Ti$_{4}$P$_{5}$ [No. 87] / rVV10 / mean atomic volume: 17 Å³/atom
Sr$_{5}$Ca$_{3}$Ni$_{4}$ [No. 1] / PBEsol / mean atomic volume: 32 Å³/atom
NaReF$_{6}$ [No. 225] / SevenNet-0 (machine-learned potential) / mean atomic volume: 19 Å³/atom
BaSr$_{3}$Cu$_{4}$O$_{8}$ [No. 8] / MACE-MPA-0 (machine-learned potential) / mean atomic volume: 15 Å³/atom
TlInCdGeSe$_{4}$ [No. 23] / rev-vdW-DF2 / mean atomic volume: 28 Å³/atom
InSbTe$_{4}$ [No. 12] / PBEsol / mean atomic volume: 30 Å³/atom
Mg$_{4}$NbRh$_{5}$ [No. 123] / PBEsol / mean atomic volume: 15 Å³/atom
Zr3PdPt3As4 [Cm] / PBEsol / mean atomic volume: 20 Å³/atom